rev-vdW-DF2 predicts that the band of the rock of CH2 bonded to C and three Ru (one mode per cell) at the reacting site before the step Et* → CH2=CH2* + H* (earlier: Et is adsorbed alone) on bare Ru(0001) (1.0 nm² cell) (remark: not checked against measurements) has an infrared intensity (per cell, field normal to the surface) of 0.0 km/mol.

r²SCAN+rVV10 gives the band of the O-H stretch of weakly hydrogen-bonded OH bonded to Si (the lower in wavenumber of 2 such; 2 modes per cell) at the reacting site before the step O-SiMe3* + Si2Cl6 → O-Si(SiCl3)Cl2* + SiMe3Cl (earlier: SiMe3(NMe2) binds at O-H and loses NMe2 as HNMe2; SiCl3 = trichlorosilyl) on low-cristobalite SiO₂(101) (single-silanol coverage: 4.9 nm⁻²) (1.6 nm² surface cell) (remark: not checked against measurements) an infrared intensity (per cell, field normal to the surface) of 31 km/mol.

rev-vdW-DF2 gives the band of the scissor of CH2 bonded to C and Zn (one mode per cell) at the reacting site after the step ZnEt2 → ZnEt* + Et* on clean Rh(111) (1.0 nm² surface cell) (remark: not checked against measurements; the product may have lower forms) an infrared intensity (per cell, field normal to the surface) of 0.3 km/mol.

r²SCAN+rVV10 gives the band of the antisymmetric Hf-O stretch of O bonded to two Hf and Mo (mixed with the Hf-O stretch of O bonded to two Hf and Mo; antisymmetric Mo-O stretch of O bonded to two Hf and Mo; the lower in wavenumber of 2 such; one mode per cell) at the reacting site after the step O-H* + O-MoO2Cl* → (O)2MoO2* + HCl (earlier: MoO2Cl2 binds at O-H and loses Cl as HCl) on HfO₂(001) (monoclinic, hydroxylated, 7.6 bridging OH/nm²) (1.1 nm² surface cell) (remark: not checked against measurements; the product may have lower forms; less sure, as it couples to atoms that were held) an infrared intensity (per cell, field normal to the surface) of 5.0 km/mol.

rev-vdW-DF2 predicts that the band of the antisymmetric N-C stretch of CH3 bonded to N (one mode per cell) at the reacting site after the step SiMe3(NMe2) → SiMe3* + NMe2* on clean Al(111) (1.1 nm² surface cell) (remark: not checked against measurements; the product may have lower forms) has an infrared intensity (per cell, field normal to the surface) of 0.0 km/mol.

rev-vdW-DF2 predicts that the band of the symmetric Si-N stretch of N bonded to Hf and two Si (one mode per cell) at the reacting site before the step N-H* + N-Hf(NH2)3* → (N)2Hf(NH2)2* + NH3 (earlier: HfCl4 binds at N-H and loses Cl as HCl, then NH3 replaces the grafted group's Cl with NH2, releasing HCl (three times)) on β-Si₃N₄(0001) surface terminated with 6.0 NH₂ and 6.0 NH per nm² (1.5 nm² surface cell) (remark: not checked against measurements) has an infrared intensity (per cell, field normal to the surface) of 51 km/mol.

rev-vdW-DF2 gives the band of the bend of SiH bonded to three Si (4 modes per cell) beside the reacting site before the step BH3(g) → BH2* + H* (at two bonded surface atoms (bare Si and bare Si)) on otherwise H-saturated Si(110) surface (1.3 nm² surface cell) (remark: not checked against measurements) an infrared intensity (per cell, field normal to the surface) of 2.6 km/mol.

rev-vdW-DF2 gives the band of the Si-O stretch of O bonded to Ga and Si (mixed with the Ga-O stretch of O bonded to Ga and Si; one mode per cell) at the reacting site before the step O-H* + O-SiMe2(NMe2)* → (O)2SiMe2* + HNMe2 (earlier: SiMe2(NMe2)2 binds at O-H and loses NMe2 as HNMe2) on a-InGaZnO₄ terminated by OH at an areal density of 6.9 nm⁻² (1.2 nm² surface cell) (remark: not checked against measurements; one small patch, and a learned potential made the glass) an infrared intensity (per cell, field normal to the surface) of 53 km/mol.

rev-vdW-DF2 gives the band of the antisymmetric N-C stretch of CH3 bonded to N (mixed with the bend of OH bonded to two Al; rock of CH3 bonded to N; one mode per cell) at the reacting site before the step O-H* + O-SiMe2(NMe2)* → (O)2SiMe2* + HNMe2 (earlier: SiMe2(NMe2)2 binds at O-H and loses NMe2 as HNMe2) on hydroxyl-covered (0001) face of alpha-Al₂O₃ with 15.3 bridged OH groups/nm² (1.4 nm² surface cell) (remark: not checked against measurements) an infrared intensity (per cell, field normal to the surface) of 0.2 km/mol.

r²SCAN+rVV10 predicts that the band of the O-H stretch of weakly hydrogen-bonded OH bonded to Si (2 modes per cell) at the reacting site after the step O-H* + SiMe3(NMe2) → O-SiMe3* + HNMe2 on Si0.5Ge0.5(100), with OH on each dimer's Si and H on its Ge, on alternate sides of the row (1.2 nm² cell) (remark: not checked against measurements; one random arrangement of the alloy; the product may have lower forms) has an infrared intensity (per cell, field normal to the surface) of 45 km/mol.

GGA-PBEsol predicts that the band of the Hf-Cl stretch of Cl bonded to Hf (mixed with the antisymmetric Zn-O stretch of O bonded to Hf and three Zn; one mode per cell) at the reacting site after the step HfCl4 → HfCl3* + Cl* on clean (101̄0) facet of wurtzite ZnO (1.3 nm² surface cell) (remark: not checked against measurements; the product may have lower forms; less sure, as it couples to atoms that were held) has an infrared intensity (per cell, field normal to the surface) of 8.8 km/mol.

GGA-PBEsol predicts that the band of the symmetric Mo-C stretch of C bonded to Co, three Mo and O (mixed with the skeletal bend at C bonded to Co, three Mo and O; one mode per cell) at the reacting site after the step CoCp(CO)2 → Co(C5H5)(CO)* + CO* on bare Mo(110) (1.1 nm² cell) (remark: not checked against measurements; the product may have lower forms) has an infrared intensity (per cell, field normal to the surface) of 14 km/mol.